compound & space group & case & functional & result \\
\hline
Zn$_{3}$CdS$_{2}$Se$_{2}$ & Cm & - & PBEsol & mean atomic volume 22.1 Å³ per atom \\
HfZrS$_{2}$Te$_{2}$ & P$\bar{3}$m1 & biaxially strained by +0.5% in the (0001) plane & LDA (VWN) & electronic density of states near the Fermi level (within about 0.2 eV) 0.329 states/eV per atom \\